Calculated properties

formula  case  method  remark  result
Sr-substituted polar orthorhombic ZrO$_{2}$ with Sr on 3.12% of cation sites and 1.56% of the O sites vacant to compensate it  (111) thin film under +3% biaxial strain, one quasirandom Zr$_{31}$SrO$_{63}$ supercell  HSE06 on r2SCAN+rVV10 geometries  not checked against measurements  computed band gap (counting any defect levels) 5.1 eV
low-density a-InGaZnO$_{4}$ (ρ = 5.24 g/cm³)  Zn atom (bonded to 4 O at 1.92 to 2.03 Å), pristine, quenched model 3  r²SCAN  such values missed their lab check; a learned potential made the glass; the sign means little, as η is near 1  quadrupole coupling C_Q of ⁶⁷Zn 21.6 MHz; field-gradient asymmetry η 0.99